DFT results

DFT (PBEsol) gives diffusion of bismuth along the Σ3 (111)[1-10] symmetrical tilt grain boundary in face-centered cubic copper (remark: the same calculation in r2SCAN missed its lab check) a ΔE_sub of Bi relative to the most stable Bi state there of 0.00 eV and an energy of the Bi_Cu–V_Cu pair relative to the most stable Bi state there of 0.62 eV.